First-principles data

| formula | symmetry | system | functional | remark | result |
|---|---|---|---|---|---|
| orthorhombic TiGeO4 | Cmmm, #65 | temperature: 300 | HSE06 | - | lattice thermal conductivity along the most conductive direction at 300 K from the Boltzmann transport equation with HSE06 26.81 W/mK; mean lattice contribution to the thermal conductivity at 300 K with all elements monoisotopic (Boltzmann equation, HSE06) 19.34 W/mK; four-phonon scattering fraction for heat-carrying phonons at 300 K (BTE, HSE06) 6.9 %; cutoff MFP giving half of the total lattice thermal conductivity at 300 K by the BTE with the HSE06 hybrid functional 25.2 nm; phonon thermal conductivity along a at 300 K from the BTE with HSE06 force constants 14.19 W/mK; bb component of the lattice thermal conductivity tensor at 300 K (BTE with HSE06 force constants) 16.13 W/mK |
| rhombohedral Al2Zn3SeS5 | R3, #146 | - | HSE06 | - | lattice thermal conductivity along the most conductive direction at 300 K from the Boltzmann transport equation with HSE06 9.18 W/mK |
| orthorhombic TiLi4O4 | Cmcm, #63 | - | HSE06 | - | lattice thermal conductivity along the most conductive direction at 300 K from the Boltzmann transport equation with HSE06 10.75 W/mK |
| GaAl2P3 | P3m1 | temperature: 300 | HSE06 | - | lattice thermal conductivity along the most conductive direction at 300 K from the Boltzmann transport equation with HSE06 60.80 W/mK; mean lattice contribution to the thermal conductivity at 300 K with all elements monoisotopic (Boltzmann equation, HSE06) 54.62 W/mK; four-phonon scattering fraction for heat-carrying phonons at 300 K (BTE, HSE06) 6.2 %; cutoff MFP giving half of the total lattice thermal conductivity at 300 K by the BTE with the HSE06 hybrid functional 265.2 nm; phonon thermal conductivity along a at 300 K from the BTE with HSE06 force constants 60.80 W/mK; bb component of the lattice thermal conductivity tensor at 300 K (BTE with HSE06 force constants) 60.80 W/mK |
| trigonal SnLuSbO6 | P312, #149 | temperature: 300 | HSE06 | - | lattice thermal conductivity along the most conductive direction at 300 K from the Boltzmann transport equation with HSE06 14.35 W/mK; mean lattice contribution to the thermal conductivity at 300 K with all elements monoisotopic (Boltzmann equation, HSE06) 13.60 W/mK; four-phonon scattering fraction for heat-carrying phonons at 300 K (BTE, HSE06) 3.9 %; cutoff MFP giving half of the total lattice thermal conductivity at 300 K by the BTE with the HSE06 hybrid functional 70.3 nm; phonon thermal conductivity along a at 300 K from the BTE with HSE06 force constants 14.35 W/mK; bb component of the lattice thermal conductivity tensor at 300 K (BTE with HSE06 force constants) 14.35 W/mK |
| CaBeO2 | P212121 | temperature: 300 | HSE06 | - | lattice thermal conductivity along the most conductive direction at 300 K from the Boltzmann transport equation with HSE06 5.17 W/mK; mean lattice contribution to the thermal conductivity at 300 K with all elements monoisotopic (Boltzmann equation, HSE06) 4.84 W/mK; four-phonon scattering fraction for heat-carrying phonons at 300 K (BTE, HSE06) 4.0 %; cutoff MFP giving half of the total lattice thermal conductivity at 300 K by the BTE with the HSE06 hybrid functional 22.8 nm; phonon thermal conductivity along a at 300 K from the BTE with HSE06 force constants 4.75 W/mK; bb component of the lattice thermal conductivity tensor at 300 K (BTE with HSE06 force constants) 5.17 W/mK |
| rhombohedral BiLuTe3 | R3m, #160 | temperature: 300 | HSE06+D3 | - | lattice thermal conductivity along the most conductive direction at 300 K from the Boltzmann transport equation with HSE06 3.26 W/mK; mean lattice contribution to the thermal conductivity at 300 K with all elements monoisotopic (Boltzmann equation, HSE06) 2.79 W/mK; four-phonon scattering fraction for heat-carrying phonons at 300 K (BTE, HSE06) 6.9 %; cutoff MFP giving half of the total lattice thermal conductivity at 300 K by the BTE with the HSE06 hybrid functional 37.8 nm; phonon thermal conductivity along a at 300 K from the BTE with HSE06 force constants 3.26 W/mK; bb component of the lattice thermal conductivity tensor at 300 K (BTE with HSE06 force constants) 3.26 W/mK |
| Ruddlesden-Popper TiSr2O4 | - | - | HSE06 | - | lattice thermal conductivity along the most conductive direction at 300 K from the Boltzmann transport equation with HSE06 6.25 W/mK |
| chalcopyrite CdSiAs2 | - | - | HSE06 | - | lattice thermal conductivity along the most conductive direction at 300 K from the Boltzmann transport equation with HSE06 8.71 W/mK |
| cubic ZrBa6O8 | Fm-3m, #225 | temperature: 300 | HSE06 | - | lattice thermal conductivity along the most conductive direction at 300 K from the Boltzmann transport equation with HSE06 1.67 W/mK; mean lattice contribution to the thermal conductivity at 300 K with all elements monoisotopic (Boltzmann equation, HSE06) 1.68 W/mK; four-phonon scattering fraction for heat-carrying phonons at 300 K (BTE, HSE06) 16.0 %; cutoff MFP giving half of the total lattice thermal conductivity at 300 K by the BTE with the HSE06 hybrid functional 5.0 nm; phonon thermal conductivity along a at 300 K from the BTE with HSE06 force constants 1.67 W/mK; bb component of the lattice thermal conductivity tensor at 300 K (BTE with HSE06 force constants) 1.67 W/mK |
| tetragonal In2GeSe | I-42d, #122 | temperature: 300 | HSE06 | - | lattice thermal conductivity along the most conductive direction at 300 K from the Boltzmann transport equation with HSE06 5.89 W/mK; mean lattice contribution to the thermal conductivity at 300 K with all elements monoisotopic (Boltzmann equation, HSE06) 5.85 W/mK; four-phonon scattering fraction for heat-carrying phonons at 300 K (BTE, HSE06) 15.5 %; cutoff MFP giving half of the total lattice thermal conductivity at 300 K by the BTE with the HSE06 hybrid functional 110.5 nm; phonon thermal conductivity along a at 300 K from the BTE with HSE06 force constants 5.89 W/mK; bb component of the lattice thermal conductivity tensor at 300 K (BTE with HSE06 force constants) 5.89 W/mK |
| orthorhombic CaZnAsO5H | P212121, #19 | - | HSE06 | - | lattice thermal conductivity along the most conductive direction at 300 K from the Boltzmann transport equation with HSE06 1.49 W/mK |
| orthorhombic TiIn2O5 | Pnma, #62 | - | HSE06 | - | lattice thermal conductivity along the most conductive direction at 300 K from the Boltzmann transport equation with HSE06 5.70 W/mK |
| double perovskite TaAlSr2O6 | - | - | HSE06 | - | lattice thermal conductivity along the most conductive direction at 300 K from the Boltzmann transport equation with HSE06 8.66 W/mK |
| tetragonal SnBeAg2Te4 | I-42m, #121 | temperature: 300 | HSE06 | - | lattice thermal conductivity along the most conductive direction at 300 K from the Boltzmann transport equation with HSE06 2.55 W/mK; mean lattice contribution to the thermal conductivity at 300 K with all elements monoisotopic (Boltzmann equation, HSE06) 2.32 W/mK; four-phonon scattering fraction for heat-carrying phonons at 300 K (BTE, HSE06) 21.6 %; cutoff MFP giving half of the total lattice thermal conductivity at 300 K by the BTE with the HSE06 hybrid functional 58.9 nm; phonon thermal conductivity along a at 300 K from the BTE with HSE06 force constants 2.55 W/mK; bb component of the lattice thermal conductivity tensor at 300 K (BTE with HSE06 force constants) 2.55 W/mK |
| rhombohedral Sn2BaP2 | R-3m, #166 | temperature: 300 | HSE06+D3 | without scattering by electrons | lattice thermal conductivity along the most conductive direction at 300 K from the Boltzmann transport equation with HSE06 10.22 W/mK; mean lattice contribution to the thermal conductivity at 300 K with all elements monoisotopic (Boltzmann equation, HSE06) 10.37 W/mK; phonon thermal conductivity along a at 300 K from the BTE with HSE06 force constants 10.22 W/mK; bb component of the lattice thermal conductivity tensor at 300 K (BTE with HSE06 force constants) 10.22 W/mK; c-axis lattice thermal conductivity at 300 K from the Boltzmann transport equation with HSE06 8.22 W/mK |
| MnWO4 | P2/c | temperature: 300 | HSE06 | without scattering by spins | lattice thermal conductivity along the most conductive direction at 300 K from the Boltzmann transport equation with HSE06 6.42 W/mK; mean lattice contribution to the thermal conductivity at 300 K with all elements monoisotopic (Boltzmann equation, HSE06) 4.42 W/mK; phonon thermal conductivity along a at 300 K from the BTE with HSE06 force constants 4.11 W/mK; bb component of the lattice thermal conductivity tensor at 300 K (BTE with HSE06 force constants) 2.73 W/mK; c-axis lattice thermal conductivity at 300 K from the Boltzmann transport equation with HSE06 6.37 W/mK |
| KSnAs | P63mc | temperature: 300 | HSE06 | - | lattice thermal conductivity along the most conductive direction at 300 K from the Boltzmann transport equation with HSE06 3.84 W/mK; mean lattice contribution to the thermal conductivity at 300 K with all elements monoisotopic (Boltzmann equation, HSE06) 3.14 W/mK; four-phonon scattering fraction for heat-carrying phonons at 300 K (BTE, HSE06) 12.6 %; cutoff MFP giving half of the total lattice thermal conductivity at 300 K by the BTE with the HSE06 hybrid functional 24.6 nm; phonon thermal conductivity along a at 300 K from the BTE with HSE06 force constants 3.84 W/mK; bb component of the lattice thermal conductivity tensor at 300 K (BTE with HSE06 force constants) 3.84 W/mK |
| cubic La2SrO4 | Fd-3m, #227 | - | HSE06 | - | lattice thermal conductivity along the most conductive direction at 300 K from the Boltzmann transport equation with HSE06 7.83 W/mK |
| Zn2TeO5 | C2/c | - | HSE06 | - | lattice thermal conductivity along the most conductive direction at 300 K from the Boltzmann transport equation with HSE06 4.24 W/mK |
| NiTiWO6 | P42nm | temperature: 300, grain: 50 | HSE06 | without scattering by spins | lattice thermal conductivity along the most conductive direction at 300 K from the Boltzmann transport equation with HSE06 5.37 W/mK; mean lattice contribution to the thermal conductivity at 300 K with all elements monoisotopic (Boltzmann equation, HSE06) 4.70 W/mK; phonon thermal conductivity along a at 300 K from the BTE with HSE06 force constants 4.54 W/mK; bb component of the lattice thermal conductivity tensor at 300 K (BTE with HSE06 force constants) 4.20 W/mK; c-axis lattice thermal conductivity at 300 K from the Boltzmann transport equation with HSE06 5.34 W/mK |
| ScInTe3 | R3m | temperature: 300 | HSE06+D3 | - | lattice thermal conductivity along the most conductive direction at 300 K from the Boltzmann transport equation with HSE06 5.36 W/mK; mean lattice contribution to the thermal conductivity at 300 K with all elements monoisotopic (Boltzmann equation, HSE06) 4.37 W/mK; four-phonon scattering fraction for heat-carrying phonons at 300 K (BTE, HSE06) 11.4 %; cutoff MFP giving half of the total lattice thermal conductivity at 300 K by the BTE with the HSE06 hybrid functional 37.4 nm; phonon thermal conductivity along a at 300 K from the BTE with HSE06 force constants 5.36 W/mK; bb component of the lattice thermal conductivity tensor at 300 K (BTE with HSE06 force constants) 5.36 W/mK |
| monoclinic SiSeS | P21/c, #14 | temperature: 300 | HSE06+D3 | - | lattice thermal conductivity along the most conductive direction at 300 K from the Boltzmann transport equation with HSE06 6.30 W/mK; mean lattice contribution to the thermal conductivity at 300 K with all elements monoisotopic (Boltzmann equation, HSE06) 3.60 W/mK; four-phonon scattering fraction for heat-carrying phonons at 300 K (BTE, HSE06) 13.4 %; cutoff MFP giving half of the total lattice thermal conductivity at 300 K by the BTE with the HSE06 hybrid functional 22.1 nm; phonon thermal conductivity along a at 300 K from the BTE with HSE06 force constants 1.43 W/mK; bb component of the lattice thermal conductivity tensor at 300 K (BTE with HSE06 force constants) 3.17 W/mK |
| tetragonal Al2BeTe4 | I-4, #82 | temperature: 300 | HSE06 | - | lattice thermal conductivity along the most conductive direction at 300 K from the Boltzmann transport equation with HSE06 9.55 W/mK; mean lattice contribution to the thermal conductivity at 300 K with all elements monoisotopic (Boltzmann equation, HSE06) 10.29 W/mK; four-phonon scattering fraction for heat-carrying phonons at 300 K (BTE, HSE06) 8.7 %; cutoff MFP giving half of the total lattice thermal conductivity at 300 K by the BTE with the HSE06 hybrid functional 86.7 nm; phonon thermal conductivity along a at 300 K from the BTE with HSE06 force constants 9.55 W/mK; bb component of the lattice thermal conductivity tensor at 300 K (BTE with HSE06 force constants) 9.55 W/mK |